Formula, Space group, Method, Result
rocksalt GeTh, -, DFT-r2SCAN, net spin moment 0.00 μB/atom
triclinic BiF7Sb, P1, DFT-HSE06, calculated E_gap 5.60 eV